First-principles data

intermetallic Ti5Sn (Cmmm), (1 0 0) facet, 4.0 Å thick layer
functional: DFT-PBEsol
electronic DOS in a window of about ±0.2 eV centered on the Fermi energy: 1.497 states/eV per atom

intermetallic TaCu (P4/nmm), (1 1 0) facet, 7.9 Å thick layer
functional: r2SCAN+SOC
electronic DOS in a window of about ±0.2 eV centered on the Fermi energy: 0.821 states/eV per atom

intermetallic HfPd2Au6 (C2/m), (1 0 0) facet, 11.7 Å thick layer
functional: TM
electronic DOS in a window of about ±0.2 eV centered on the Fermi energy: 0.449 states/eV per atom

FeCoAl2, (110) film, about 8 Å thick, with Pt for the outermost Co
functional: DFT-r2SCAN
electronic DOS in a window of about ±0.2 eV centered on the Fermi energy: 0.485 states/eV per atom
spin polarisation in the vicinity of the Fermi level: -30.75 %
largest local magnetic moment (spin contribution): 2.353 μB

Y2Ni6B (yttrium nickel boride) (Fm-3m), (1 1 1) facet, 8.9 Å thick layer
functional: DFT-PBEsol
electronic DOS in a window of about ±0.2 eV centered on the Fermi energy: 0.525 states/eV per atom

HfTiSi (hafnium titanium silicide) (Pnma), (0 1 0) facet, 5.5 Å thick layer
functional: optB88-vdW
electronic DOS in a window of about ±0.2 eV centered on the Fermi energy: 1.097 states/eV per atom

Ti4CuZn, (110) film, about 10 Å thick, with Ag for the outermost Cu
functional: DFT-HSE06
electronic DOS in a window of about ±0.2 eV centered on the Fermi energy: 0.419 states/eV per atom
spin polarisation in the vicinity of the Fermi level: 14.58 %
largest local magnetic moment (spin contribution): 1.233 μB

Mg4Pt2InAl (P-6m2)
functional: DFT-r2SCAN
electronic DOS in a window of about ±0.2 eV centered on the Fermi energy: 0.318 states/eV per atom